We ran LC-ωPBE-D3(BJ)/SMD//B3LYP-D4 on the aqueous cleavage of the Si-Cl bond of Si(OSiH3)3-Cl (a cluster model of SiO2 with leftover Cl) by water (helped by HF) (associative pathway, 3 additional explicit waters, etchant concentration 1 mol/L) (remark: this method missed its lab check; the change with temperature is unreliable) and found that its log10 of the per-bond transition state theory rate in s⁻¹ at 80 °C in 1 M etchant is 2.1.

We ran binary-encounter-Bethe (BEB) theory on Hartree-Fock orbitals with an ωB97M-V threshold on gaseous SnO(OH) (name: hydroxooxotin) (remark: not checked against measurements) and found that its rate coefficient for ionization by electron impact (Maxwell–Boltzmann distribution, k_BT_e = 2 eV) is 1.4e-16 m³/s, its rate coefficient for ionization by electron impact (Maxwell–Boltzmann distribution, k_BT_e = 3 eV) is 1.2e-15 m³/s, its rate coefficient for ionization by electron impact (Maxwell–Boltzmann distribution, k_BT_e = 5 eV) is 8.2e-15 m³/s and its rate coefficient for ionization by electron impact (Maxwell–Boltzmann distribution, k_BT_e = 10 eV) is 4.4e-14 m³/s.

We ran RPBE//rev-vdW-DF2 on the reaction CHCCHCCH* → CHCCH* + CHC* on Si-terminated PtSi(011) (axes b < a < c) (remark: a much lower path may exist) and found that its transition-state energy relative to the adsorbed reactant is 2.09 eV.

When SiH₂I₂(ads) → SiH₂I(ads) + I(ads) on Si-terminated IrSi(011) (axes b < a < c) is calculated with harmonic transition-state theory on RPBE//rev-vdW-DF2 (remark: it probably has a faster way to split; the saddle is mainly another motion than the bond's breaking; further bonds break past the saddle; the reactant is unbound in this method, so this means little), the log10(k1/s⁻¹), forward step, T = 200 °C is 11.0, the log10(k1/s⁻¹), forward step, T = 300 °C is 11.2 and the log10(k1/s⁻¹), forward step, T = 400 °C is 11.4.

When a nitrogen interstitial in β-gallium(III) oxide (charge +1, spin 1, about Cs symmetry, nucleus: Ga with 5 O at 1.91 to 2.09 Å and 1 N at 2.04 Å, 2.04 Å from the atom with the most spin, mean of 2 alike) is calculated with PBEsol on HSE06 geometries, the Voronoi spin population of the atom is 0.041 electrons.

When a slab model of the monoclinic Hf₀.₅Zr₀.₅O₂ (001) surface (P21/c, free-standing, 6 cation layers) (alternating Hf and Zr planes, 4 H₂O adsorbed per 27 Å² cell on each surface) is calculated with r2SCAN+rVV10 (remark: not checked against measurements; some molecules are loosely bound and turn easily; sensitive to the arrangement of H), the cation layer 1 effective coordination number (layers numbered from the higher-vacuum-level side) is 6.6, the cation layer 2 effective coordination number (layers numbered from the higher-vacuum-level side) is 6.7, the cation layer 3 effective coordination number (layers numbered from the higher-vacuum-level side) is 6.8, the cation layer 4 effective coordination number (layers numbered from the higher-vacuum-level side) is 6.8, the cation layer 5 effective coordination number (layers numbered from the higher-vacuum-level side) is 6.7 and the cation layer 6 effective coordination number (layers numbered from the higher-vacuum-level side) is 7.1.

When O atom transfer from adsorbed CH₃O to the Si-terminated TaSi₂(101̄2) surface, leaving CH₃* is calculated with r2SCAN+rVV10//rev-vdW-DF2 (remark: the same calculation in rev-vdW-DF2 missed its lab check; a structure isn't fully relaxed; the surface itself rearranges), the transition-state energy relative to the adsorbed reactant is 1.37 eV.

When the reaction MoO2Cl2 → MoOCl2* + O* (dissociative adsorption) on clean (0001) surface of Ru (1.01 nm² surface cell) is calculated with rev-vdW-DF2//r2SCAN+rVV10 (remark: not checked against measurements; other bonds change too), the reaction energy relative to the separated reactants is -3.12 eV.

When NH2 adsorbed on bare CoSi2(111), ending in a Si-Co-Si trilayer (coverage 0.91 per nm², intact) is calculated with vdW-DF2 (remark: not checked against measurements), the adsorption energy (negative if bound) is -2.91 eV.

When the reaction Pd* + 2 Cl* + NH3(g) → Pd vacancy + PdCl2(NH3)(g) at a top Pd atom (originally bonded to 4 Cl) on α-PdCl₂ (110) surface (1.55 nm² surface cell) is calculated with rev-vdW-DF2//r2SCAN+rVV10 (remark: not checked against measurements), the overall reaction energy per removed atom is 3.03 eV.

We ran r2SCAN-D4/SMD//B3LYP-D4 with no outer waters on the aqueous conversion of [Zr(CO3)(OH)2(H2O)3] (pentagonal bipyramidal, singlet, ligand bound by 2 O) to [Zr(CO3)(OH)2(H2O)2] (trigonal prismatic, singlet, ligand bound by 2 O) (balanced by liquid water; ligand, in any protonation state: carbonate) (remark: not checked against measurements) and found that its standard-state Gibbs free energy change (25 °C) is 20.0 kJ mol⁻¹.

When wurtzite Al0.75Sc0.25N with Zr on 6.25% of the cation sites and compensating vacancies on 2.08% of the cation sites (stress-free, one quasi-random Al32Sc12Zr3N48 cell, single domain) is calculated with r2SCAN (remark: not checked against measurements), the e33 is 2.65 C/m2, the e31 is -0.64 C/m2, the e15 is -0.20 C/m2 and the e31,f is -2.13 C/m2.

We ran rev-vdW-DF2 on Rh_n (n = 3) on bare rutile-phase TiO₂(110) (no reaction with the surface) (remark: the same calculation in r2SCAN+rVV10 missed its lab check; depends on the slab's thickness) and found that its energy of the heaped or upright form less the flat-lying form is 0.46 eV.

We ran r2SCAN molecular dynamics on one impact of a neutral 4 eV Xe atom on adsorbate-free Pt(111) (incidence angle 45° from the surface normal, impact parameters 1.37 and 0.74 Å to two top-layer Pt atoms, slab at 0 K) (remark: one trajectory, not a mean) and found that its final kinetic energy of the remaining atoms after 448 fs is 0.54 eV, its potential energy change at the end of the simulation (448 fs) is 0.66 eV and its energy dissipated by the damping representing the surrounding solid by the end of the 448 fs run is 0.31 eV.

When the aqueous half-reaction [Ru(OH)3(H2O)3] + H⁺ + e⁻ ⇌ [Ru(OH)2(H2O)4] is calculated with r2SCAN-D4/SMD//B3LYP-D4 with no outer waters (remark: the same calculation in ωB97M-V/SMD missed its lab check; the method's mean absolute error on like measurements is 0.26 V), the standard reduction potential vs. SHE is -0.80 V.

When isolated Ir atom on substrate-free 1H-MoS₂ single layer with two side-by-side through-thickness S divacancies is calculated with RPBE on r2SCAN+rVV10 geometries (remark: not checked against measurements; a trap on the path costs more to leave; assumes that the spin changes freely; leaving the opening costs more), the ΔE‡ for passage through the sheet, relative to the landing site is 0.80 eV.

When the band of the antisymmetric Si-C stretch of CH3 bonded to Si (mixed with the rock of CH3 bonded to Si; motion of the slab's own bonds; the lower in wavenumber of 2 such; one mode per cell) at the reacting site after the step N-H* + SiMe3(NMe2) → N-SiMe3* + HNMe2 on (101) facet of SiO₂ (α-cristobalite) terminated by NH₂ at an areal density of 4.9 nm⁻² (cell area 1.6 nm²) is calculated with rev-vdW-DF2 (remark: such values missed their lab check in r2SCAN+rVV10; one of several forms of this termination; the product may have lower forms; less sure, as it couples to atoms that were held), the ω_harm is 666 1/cm.

We ran ωB97M-V/SMD//B3LYP-D4 on the aqueous cleavage of the B-O bond of [B(OH)3-OH]⁻ by H2O2 (keeping its O-O bond) (3 extra explicit H2O, [etchant] = 1 M, dissociative mechanism) (remark: this method missed its lab check) and found that its electronic energy of the entrance-channel complex relative to the separated-reactant asymptote is -57.9 kJ mol⁻¹, its electronic energy of the first transition state relative to the separated reactants (B-O breaks and H transfer) is -7.8 kJ/mol, its electronic energy of the intermediate relative to the separated reactants (with the bond broken and nothing in its place) is -38.5 kJ/mol, its electronic energy at the second saddle point (forming B···O bond) with the separated reactants taken as zero is -17.4 kJ mol⁻¹ and its electronic energy of the exit-channel complex relative to the separated-reactant asymptote is -62.2 kJ mol⁻¹.

We ran rev-vdW-DF2//r2SCAN+rVV10 on bis(ethylbenzene)molybdenum adsorbed on amorphous Al₂O₃ with 7.2 OH per 100 Å² of surface (2.22 nm² supercell) (remark: not checked against measurements; one patch of a glass that a learned potential made; the slab has a lower form) and found that its E_ads of the molecule (negative = bound) is -0.96 eV.

We ran ωB97M-V//ωB97X-D3(BJ) on the process SiHCl₂(g) + e⁻ → SiCl₂(g) + H⁺(g) + 2e⁻ (remark: not checked against measurements) and found that its 0 K thermochemical limit for the reaction is 15.30 eV.

When a fluorine dopant on an oxygen site in polar orthorhombic hafnia (Pca2₁) (global-minimum configuration found for each charge state) is calculated with HSE06 (remark: not checked against measurements), the Fermi level above EV at which the stable charge state changes between +1 and -1, for a hydrostatic volume change of -1.5% is 5.555 eV, the Fermi level above EV at which the stable charge state changes between +1 and -1, for a hydrostatic volume change of +1.5% is 5.476 eV, the thermodynamic transition level ε(+1/-1) relative to the valence band maximum under -2% biaxial strain in the (001) plane is 5.447 eV, the thermodynamic transition level ε(+1/-1) relative to the valence band maximum under +2% biaxial strain in the (001) plane is 5.517 eV, the (+1/-1) charge transition level above the VBM at -1% strain under uniaxial stress along [100] is 5.491 eV and the (+1/-1) charge transition level above the VBM at +1% strain under uniaxial stress along [100] is 5.533 eV.

When Al on Hf's site in a stack of amorphous HfO2 between TiN(001) electrodes with 5.2 more O per nm² (3.1 Å from the electrode's outer plane at interface 1, in the amorphous HfO2, at a site bonded to 1 N + 7 O, 8.6×10¹³ per cm²) is calculated with PBEsol (remark: one site in one model; the defect moves or rebonds away from this site), the Bader electrons gained by the electrode from the defect is -0.25 and the Bader charge of the Al atom is 2.54 e.

When a two-atom system of uncharged H and Pt in free space (head-on approach along the lowest potential curve found, at the stated c.m. energy) is calculated with scalar-relativistic MP2 (remark: not checked against measurements), the distance of closest approach r0 at E = 300 eV is 0.3739 angstrom, the distance of closest approach r0 at E = 1000 eV is 0.225 angstrom and the distance of closest approach r0 at E = 3000 eV is 0.1313 angstrom.

When the 2D heterojunction of monolayer GaSe and polar α-In₂Se₃-structured monolayer Ga₂Se₃ (1×1 cell on a 1×1 polar layer, mismatch taken up by the polar layer, as its dipole flips from pointing away from GaSe to pointing at it) is calculated with optB86b-vdW (remark: not checked against measurements), the change in areal energy density is 0.95 meV Å⁻², the electrostatic potential step change, top minus bottom vacuum is 2.144 V, the valence-band offset shift Δ[Ev(GaSe) − Ev(polar layer)] is -1.032 eV and the mean electrostatic potential shift Δφ at the atoms of GaSe minus that at the atoms of the polar layer is 1.024 V.